DFT results

r2SCAN meta-GGA gives Sc2CSe (P63/mmc) a modulus of rigidity (G) of 89 GPa and an elastic modulus (E) of 215 GPa.
r2SCAN meta-GGA predicts that Cs3Na2Ti8O18 (Pm) has a modulus of rigidity (G) of 23 GPa and an elastic modulus (E) of 63 GPa.
r2SCAN+U predicts that Sr6Mn2Fe2O13 (Cmmm) has a modulus of rigidity (G) of 79 GPa and an elastic modulus (E) of 199 GPa.
r2SCAN meta-GGA gives PtTl2 (P63/mmc) a modulus of rigidity (G) of 3 GPa and an elastic modulus (E) of 9 GPa.
r2SCAN meta-GGA predicts that GaTi4Si3Se4 (P-42m) has a modulus of rigidity (G) of 75 GPa and an elastic modulus (E) of 183 GPa.
r2SCAN meta-GGA gives AgNb2O6 (I222) a modulus of rigidity (G) of 73 GPa and an elastic modulus (E) of 189 GPa.
r2SCAN+U gives AlTiO3 (P-1) a modulus of rigidity (G) of 111 GPa and an elastic modulus (E) of 286 GPa.
r2SCAN meta-GGA predicts that Ba8Ti3Ta4O24 (P-3m1) has a modulus of rigidity (G) of 80 GPa and an elastic modulus (E) of 203 GPa.
DFT (PBEsol) gives MoOsB2 (Imm2) a modulus of rigidity (G) of 203 GPa and an elastic modulus (E) of 506 GPa.
DFT (PBEsol) gives Ba2Cu2Te (R-3m) a modulus of rigidity (G) of 18 GPa and an elastic modulus (E) of 46 GPa.
r2SCAN meta-GGA predicts that KSr2HfTi2ON5 (P4/nmm) has a modulus of rigidity (G) of 46 GPa and an elastic modulus (E) of 121 GPa.
r2SCAN+rVV10 predicts that RaCu2TiS4 (P3121) has a modulus of rigidity (G) of 26 GPa and an elastic modulus (E) of 70 GPa.
r2SCAN+U predicts that NiF3 (R-3) has a modulus of rigidity (G) of 45 GPa and an elastic modulus (E) of 107 GPa.
DFT (PBEsol) gives Ti7AgGa2 (P4/mmm) a modulus of rigidity (G) of 65 GPa and an elastic modulus (E) of 166 GPa.
r2SCAN+U gives AgWO4 (P-1) a modulus of rigidity (G) of 40 GPa and an elastic modulus (E) of 106 GPa.
r2SCAN meta-GGA gives W2Co3Si (P63/mmc) a modulus of rigidity (G) of 174 GPa and an elastic modulus (E) of 441 GPa.